Simulation summary

crystal	case	theory	remark	intensity-weighted centroid of the harmonic frequencies [cm⁻¹]
(101) surface of α-cristobalite SiO2 with 4.9 Q³ silanols/nm²	band of the rock of CH3 bonded to Si (the highest in wavenumber of 3 such; 3 modes per cell) at the reacting site before the step O-SiMe3* + SiCl4 → O-SiCl3* + SiMe3Cl (earlier: SiMe3(NMe2) binds at O-H and loses NMe2 as HNMe2), computational cell 1.6 nm² in area	HSE06-D3(BJ)	such values missed their lab check in r2SCAN+rVV10	862